Computed values

Task: estimate the HSE06 result for Al on Ga's site next to Mn on Ga's site in wurtzite GaN (P63mc) (charge -1, spin 5/2, about C1 symmetry, nucleus: Ga with 4 N at 1.90 to 1.96 Å, 3.2 Å from the atom with the most spin, mean of 2 alike) (remark: the isotropic part lacks core polarization).
Answer: isotropic hf interaction constant a of ⁶⁹Ga 8.56 MHz and Ga-69 dipolar hyperfine constant A_dip (A∥ = A_iso + 2A_dip) 0.56 MHz